DFT results

HSE06-D3(BJ)//r2SCAN+rVV10 run on AlN(0001), with NH2 on three in four of the top Al atoms and NH3 on the rest, carrying the product of Ru(tmm)(CO)3 → Ru(tmm)(CO)2* + CO, reaction Ru(tmm)(CO)2* + H2 → RuH(CO)2(tmm·H)* (and then RuC6H8O2 leaves to the gas), 1.00 nm² supercell (remark: not checked against measurements; the polar slab has an unscreened field; the precursor's own reaction is doubtful; the saddle may be that of another motion) finished: activation barrier from the adsorbed state = 0.83 eV, transition-state energy relative to the separated reactants = 0.74 eV
ωB97M-V//r2SCAN+rVV10 run on amorphous SiO2 with 4.1 OH per nm², reaction nPrCOOH → C4H7O2* + H* (by O-H scission, opening one of the surface's Si-O bonds; nPrCOOH = butanoic acid), 1.45 nm² cell (remark: r2SCAN+rVV10 missed its lab check on barriers; one patch of a glass that a learned potential made; the slab has a lower form) finished: activation barrier from the adsorbed state = 1.12 eV, transition-state energy relative to the separated reactants = -0.19 eV
r2SCAN+rVV10 run on bare TiN(100), reaction [C2H6N]* + Mo(C6H6)2 → [C2H6N]Mo(C6H6)* + C6H6 at a full inhibitor layer of bis(dimethylamino)dimethylsilane (bound by SiMe2(NMe2)2 → SiC4H12N* + C2H6N*; 1.1 per nm²), less one molecule per cell,, 1.78 nm² cell (remark: not checked against measurements; from a constrained structure, not a true saddle; its electronic state is in doubt) finished: activation barrier from the adsorbed state = 2.43 eV
ωB97M-V//r2SCAN+rVV10 run on hydroxylated monoclinic ZrO2(-111), with 4.5 bridging OH per nm², reaction O-H* + HfCp(OMe)3 → O-Hf(C5H5)(OMe)2* + MeOH (HfCp(OMe)3 = (cyclopentadienyl)trimethoxohafnium), 1.33 nm² cell (remark: r2SCAN+rVV10 missed its lab check on barriers; a lower path may exist; includes a rearrangement of the surface) finished: activation barrier from the adsorbed state = 1.21 eV
HSE06-D3(BJ)//r2SCAN+rVV10 run on Si(111):H, reaction SiHCl(g) + H* → SiH2Cl* (insertion in a surface bond) at a surface Si atom, 1.15 nm² supercell (remark: not checked against measurements) finished: activation energy from the adsorbed state = 0.04 eV, transition-state energy relative to the separated reactants = -0.82 eV, Ea,rev = 1.83 eV
optB88-vdW//r2SCAN+rVV10 run on a-Si2N2O with mixed termination (1.7 NH2 + 3.4 OH + 3.4 NH per nm²), reaction N-H* + HfCl4 → N-HfCl3* + HCl, 1.18 nm² supercell (remark: r2SCAN+rVV10 missed its lab check on barriers; a lower path may exist; includes a surface proton's move; its edge-sharing tetrahedra may be unusually reactive; one patch of a glass that a learned potential made; the slab has a lower form) finished: activation barrier from the adsorbed state = 1.64 eV
RPBE//r2SCAN+rVV10 run on hydrogen-covered silicon (001) 2×1 surface, reaction GeH4(g) + H* → GeH3* + H2(g) (exchange with a surface group; the molecule's Ge atom gives one of its own H atoms to the leaving group, and takes the surface's) at a surface Ge atom next to Ge, 2.36 nm² surface cell (remark: not checked against measurements; a lower path may exist) finished: activation energy from the adsorbed state = 2.00 eV, transition-state energy relative to the separated reactants = 2.17 eV, reverse barrier height with respect to the products in their adsorbed state = 2.39 eV, overall reaction barrier, maximum energy rise from any state to a subsequent state, including product desorption = 2.17 eV
HSE06-D3(BJ)//r2SCAN+rVV10 run on H-terminated Ge(001)-(2×1) under −3.0% in-plane strain, reaction H* + H* → H2(g) (recombinative desorption) at neighbouring atoms of two dimers in one row (Ge-H and Ge-H), 2.41 nm² surface cell (remark: r2SCAN+rVV10 missed its lab check on barriers) finished: activation energy = 1.70 eV, reverse barrier height with respect to the products in their adsorbed state = 0.02 eV, overall reaction barrier, maximum energy rise from any state to a subsequent state, including product desorption = 1.70 eV
rev-vdW-DF2//r2SCAN+rVV10 run on β-Si3N4(0001) with 6.0 OH and 6.0 NH per nm², reaction O-H* + SiMe2(NMe2)2 → O-SiMe2(NMe2)* + HNMe2 (SiMe2(NMe2)2 = bis(dimethylamino)dimethylsilane), 1.50 nm² cell (remark: r2SCAN+rVV10 missed its lab check on barriers; a lower path may exist; the slab has a lower form) finished: activation barrier from the adsorbed state = 0.81 eV, transition-state energy relative to the separated reactants = -0.11 eV
rev-vdW-DF2//r2SCAN+rVV10 run on pristine Ru(0001), reaction MoCl5 → MoCl5* (between the inhibitors) at a full inhibitor layer of acetylacetone (enol) (bound by Hacac → C5H7O2* + ½ H2; 2.5 per nm²), 1.57 nm² supercell (remark: not checked against measurements; the adsorbed precursor is ionized, so this holds only at about one per cell; the inhibitors move aside, over an unknown barrier; the top may be a constrained point on the way into the layer) finished: activation barrier from the adsorbed state = 0.69 eV
optB88-vdW//r2SCAN+rVV10 run on pristine Cu(111), reaction C2H5S* → C2H4 + SH* at a full inhibitor layer of ethanethiol (bound by EtSH → C2H5S* + ½ H2; 6.1 per nm²), 1.48 nm² supercell (remark: r2SCAN+rVV10 missed its lab check on layers' densities and losses) finished: activation barrier = 1.63 eV, reaction energy excluding product desorption = 0.97 eV, E_rxn, separated final state = 1.30 eV, by-product desorption energy = 0.33 eV
rev-vdW-DF2//r2SCAN+rVV10 run on amorphous Al2O3 with 7.2 OH per nm², reaction O-[C4H12NSi]* + Mo(NMe2)4 → O-Mo(NMe2)3* + [C4H12NSi]NMe2 (Mo(NMe2)4 = tetrakis(dimethylamido)molybdenum) at a full inhibitor layer of bis(dimethylamino)dimethylsilane (bound by SiMe2(NMe2)2 + H* → SiC4H12N* + C2H7N; 1.8 per nm²), less one molecule per cell,, 1.11 nm² cell (remark: not checked against measurements; from a constrained structure, not a true saddle; its electronic state is in doubt; one patch of a glass that a learned potential made; the slab has a lower form; the true top may be higher) finished: activation barrier from the adsorbed state = 2.63 eV